third transition state in the aqueous cleavage of the Si-O bond of Si(OH)-O at a corner of the prism Si6O9, on the edge between its two triangles, whose other corners bear H (a cluster model of SiO2) by water (helped by H3PO4), 3 further explicit waters, etchant at 1 mol/L, associative path; at this point: Si-O breaks and 3 H transfers by B3LYP-D4/C-PCM -> length of the Si–O bond to the leaving group 2.064 Å, imaginary frequency magnitude 666 cm^-1
first transition state in the aqueous cleavage of the Si-O bond of Si(OH)3-OSi(OH)3 (a cluster model of SiO2) by acid hydrolysis with H3O⁺, no further explicit waters, etchant at 1 mol/L, associative path; at this point: Si-O forms by B3LYP-D4/C-PCM -> length of the Si–O bond to the leaving group 1.753 Å, imaginary frequency magnitude 74 cm^-1, silicon–oxygen separation along the forming bond 2.911 Å, attack angle relative to the bond to the leaving group 160 °
the second transition state in the aqueous cleavage of the Si-O bond of Si(NHSiH3)(OSiH3)(OH)-OSiH3 (a cluster model of silicon oxynitride) by HF, 3 further explicit waters, etchant at 1 mol/L, associative path; at this point: H transfer by B3LYP-D4/C-PCM -> length of the Si–O bond to the leaving group 1.662 Å, imaginary frequency magnitude 438 cm^-1
second transition state in the aqueous cleavage of the Si-O bond of Si(OH)3-OSiH3 (a cluster model of SiO2) by water (helped by H2PO4⁻), 3 further explicit waters, etchant at 1 mol/L, associative path; at this point: H transfer by B3LYP-D4/C-PCM -> length of the Si–O bond to the leaving group 1.754 Å, imaginary frequency magnitude 565 cm^-1
second transition state in the aqueous cleavage of the Si-O bond of SiF3-OSi(OH)3 (a cluster model of SiO2) by acid hydrolysis with H3O⁺, 3 further explicit waters, etchant at 1 mol/L, associative path; at this point: 2 H transfers by B3LYP-D4/C-PCM -> length of the Si–O bond to the leaving group 1.630 Å, imaginary frequency magnitude 372 cm^-1
intermediate in the aqueous cleavage of the Si-O bond of SiH(SiH3)2-OH (a cluster model of silicon) by HF with H3O⁺, 3 further explicit waters, etchant at 1 mol/L, its parts already together, associative path; at this point: adduct by B3LYP-D4/C-PCM -> length of the Si–O bond to the leaving group 2.439 Å, new-bond length d(Si–F) 1.703 Å, angle between the newly formed bond and the leaving-group bond 175 °
reactant complex of the gas-phase reaction Al(CH3CH(CH3)O)(CH3)2 + Si(OH)3(Si(OH)3) → Al(Si(OH)3)(CH3)2 + Si(OH)3(OCH(CH3)2), singlet; second reactant: a molecular model of an oxygen vacancy, which is an Si-Si bond; surface modeled: silica by ωB97X-D3(BJ) -> separation of the silicon and oxygen atoms between which the reaction forms a bond 3.04 Å, Si-O MBO (bond formed on reaction) 0.03
second transition state in the aqueous cleavage of the Si-O bond of Si(NH2)(OH)2-OSiH3 (a cluster model of silicon oxynitride) by H3PO4, 3 further explicit waters, etchant at 1 mol/L, associative path; at this point: H transfer by B3LYP-D4/C-PCM -> length of the Si–O bond to the leaving group 1.898 Å, imaginary frequency magnitude 263 cm^-1